First-principles data

Compound  Functional  Depth of the first electron [eV]  Optical depth of the first electron [eV]  Binding energy [eV]
lone Sn in HfO2 at Δμ(O) = −2 eV  VASP (PBEsol, Makov-Payne)  0.444  1.40  0.000